Within r2SCAN on HSE06 geometries, a H interstitial complexed with a substitutional Si impurity at the Y site (H_i–Si_Y) in cubic Y2O3 (Ia-3) (charge +1, spin 1/2, on the Y site with 6 O at a mean 2.28 Å, about C1 symmetry, nucleus: O with 1 Si at 1.66 Å and 3 Y at 2.37 to 2.68 Å, 1.66 Å from the atom with the most spin) (remark: this charge is never the stable one; in a test radical the isotropic part was over 25% off the all-electron value) is found to have an isotropic ¹⁷O hyperfine coupling a of -43.6 MHz and an axial ¹⁷O hyperfine coupling b (A∥ = a + 2b) of -8.25 MHz.

Within r2SCAN on HSE06 geometries, a substitutional Pb impurity at the Hf site (PbHf) in monoclinic HfO2 (P21/c) (charge -1, spin 1/2, about C1 symmetry, nucleus: O with 2 Hf at 1.99 to 2.08 Å and 1 Pb at 2.16 Å, 2.16 Å from the atom with the most spin) (remark: this charge is never the stable one; in a test radical the isotropic part was over 25% off the all-electron value) is found to have an isotropic ¹⁷O hyperfine coupling a of -61.5 MHz and an axial ¹⁷O hyperfine coupling b (A∥ = a + 2b) of -16.4 MHz.

Within HSE06, a substitutional Zn impurity at the Hf site (ZnHf) in zircon-type HfSiO4 (charge -1, spin 1/2, about Cs symmetry, nucleus: O with 1 Si at 1.67 Å and 1 Hf at 2.16 Å, with the most spin) (remark: this charge is never the stable one) is found to have an isotropic ¹⁷O hyperfine coupling a of -49.5 MHz, an axial ¹⁷O hyperfine coupling b (A∥ = a + 2b) of -115 MHz, a quadrupole coupling eQVzz/h of ¹⁷O of -12.8 MHz, a field-gradient asymmetry η of 0.66, a net spin on the atom (in its Voronoi cell) of 0.740 electrons and a net s spin on the atom (in its PAW sphere) of 0.012 electrons.

Within DD-PBE0 on HSE06 geometries, F on O's site next to Mg on Al's site in theta-Al2O3 (C2/m) (charge -1, spin 1/2, on the O site with 3 Al at a mean 1.83 Å and the Al site with 6 O at a mean 1.93 Å, about C1 symmetry, nucleus: O with 4 Al at 1.80 to 1.98 Å, 1.8 Å from the atom with the most spin) (remark: this charge is never the stable one) is found to have an isotropic ¹⁷O hyperfine coupling a of -77.7 MHz, an axial ¹⁷O hyperfine coupling b (A∥ = a + 2b) of -5.40 MHz, a quadrupole coupling eQVzz/h of ¹⁷O of -0.41 MHz and a net spin on the atom (in its Voronoi cell) of 0.048 electrons.

A substitutional Co impurity at the Ti site (CoTi) in rutile TiO2 (charge +2, spin 3/2, about Cs symmetry, nucleus: O with 1 Co at 1.81 Å and 2 Ti at 2.22 to 2.24 Å, 2.57 Å from the atom with the most spin) was studied in PBEsol on HSE06 geometries (remark: a lower, rearranged state exists), where its isotropic ¹⁷O hyperfine coupling a equals -7.12 MHz, its axial ¹⁷O hyperfine coupling b (A∥ = a + 2b) equals -23.5 MHz, its quadrupole coupling eQVzz/h of ¹⁷O equals -2.74 MHz and its net spin on the atom (in its Voronoi cell) equals 0.502 electrons.

A substitutional Ca impurity at the Zr site complexed with a substitutional C impurity at the O site (CaZr–CO) in monoclinic ZrO2 (P21/c) (charge -1, spin 1/2, on the O site with 3 Zr at a mean 2.09 Å, about C1 symmetry, nucleus: O with 3 Zr at 2.06 to 2.10 Å, 2.77 Å from the atom with the most spin) was studied in HSE06, where its isotropic ¹⁷O hyperfine coupling a equals -12.8 MHz, its axial ¹⁷O hyperfine coupling b (A∥ = a + 2b) equals -4.40 MHz, its quadrupole coupling eQVzz/h of ¹⁷O equals -0.83 MHz, its field-gradient asymmetry η equals 0.77, its net spin on the atom (in its Voronoi cell) equals 0.029 electrons and its net s spin on the atom (in its PAW sphere) equals 0.002 electrons.

Within PBEsol on HSE06 geometries, Ga on Hf's site next to a vacancy of O in HfZrO4 (Pc) (polar orthorhombic phase, Hf and Zr in alternate (001) planes, charge 0, spin 1/2, on the O site with 2 Hf and 1 Zr at a mean 2.11 Å, about C1 symmetry, nucleus: O with 1 Ga at 2.06 Å, 2 Zr at 2.14 to 2.28 Å and 1 Hf at 2.21 Å, 2.06 Å from the atom with the most spin) (remark: this charge is never the stable one) is found to have an isotropic ¹⁷O hyperfine coupling a of -42.2 MHz, an axial ¹⁷O hyperfine coupling b (A∥ = a + 2b) of -6.31 MHz, a quadrupole coupling eQVzz/h of ¹⁷O of -1.84 MHz and a net spin on the atom (in its Voronoi cell) of 0.049 electrons.

Within PBEsol on HSE06 geometries, a K interstitial complexed with a substitutional C impurity at the Si site (K_i–C_Si) in quartz (SiO2) (P3221) (charge 0, spin 1/2, about C1 symmetry, nucleus: O with 1 C at 1.37 Å, 1 Si at 1.64 Å and 1 K at 2.48 Å, 1.37 Å from the atom with the most spin) is found to have an isotropic ¹⁷O hyperfine coupling a of -10.3 MHz, an axial ¹⁷O hyperfine coupling b (A∥ = a + 2b) of -15.9 MHz, a quadrupole coupling eQVzz/h of ¹⁷O of -8.77 MHz and a net spin on the atom (in its Voronoi cell) of 0.090 electrons.

Within r2SCAN on HSE06 geometries, a substitutional O impurity at the N site complexed with a substitutional O impurity at the N site (ON–ON) in h-BN (at the measured lattice, charge -1, spin 1/2, about C1 symmetry, nucleus: O with 2 B at 1.37 Å, part of the defect, 2.56 Å from the atom with the most spin) (remark: in a test radical the isotropic part was over 25% off the all-electron value) is found to have an isotropic ¹⁷O hyperfine coupling a of -4.82 MHz and an axial ¹⁷O hyperfine coupling b (A∥ = a + 2b) of -0.77 MHz.

Within HSE06, the O vacancy complexed with a substitutional Ti impurity at the Mg site (VO–TiMg) in B1 MgO (charge -1, spin 3/2, about C4v symmetry, nucleus: O with 6 Mg at 2.09 to 2.13 Å, 4.5 Å from the atom with the most spin, mean of 4 alike) is found to have an isotropic ¹⁷O hyperfine coupling a of 1.76 MHz, an axial ¹⁷O hyperfine coupling b (A∥ = a + 2b) of 0.14 MHz, a quadrupole coupling eQVzz/h of ¹⁷O of 0.05 MHz, a net spin on the atom (in its Voronoi cell) of -0.003 electrons, a net s spin on the atom (in its PAW sphere) of -0.001 electrons and a net p spin on the atom (in its PAW sphere) of -0.001 electrons.

N on O's site next to N on O's site in rutile GeO2 (P42/mnm) (charge 0, spin 1, about C2h symmetry, nucleus: O with 3 Ge at 1.88 to 1.90 Å, 2.69 Å from the atom with the most spin, mean of 4 alike) was studied in HSE06, where its isotropic ¹⁷O hyperfine coupling a equals -0.84 MHz, its axial ¹⁷O hyperfine coupling b (A∥ = a + 2b) equals -1.17 MHz, its quadrupole coupling eQVzz/h of ¹⁷O equals 7.83 MHz, its field-gradient asymmetry η equals 0.10, its net spin on the atom (in its Voronoi cell) equals 0.011 electrons and its net p spin on the atom (in its PAW sphere) equals 0.009 electrons.

Within PBEsol on HSE06 geometries, a substitutional Zn impurity at the Ga site complexed with a substitutional Ca impurity at the Ga site (ZnGa–CaGa) in β-Ga2O3 (charge -1, spin 1/2, on the Ga site with 4 O at a mean 1.84 Å and the Ga site with 6 O at a mean 2.00 Å, about C1 symmetry, nucleus: O with 3 Ga at 1.86 to 1.98 Å, 2.98 Å from the atom with the most spin) is found to have an isotropic ¹⁷O hyperfine coupling a of -0.58 MHz, an axial ¹⁷O hyperfine coupling b (A∥ = a + 2b) of -5.92 MHz, a quadrupole coupling eQVzz/h of ¹⁷O of 5.49 MHz and a net spin on the atom (in its Voronoi cell) of 0.035 electrons.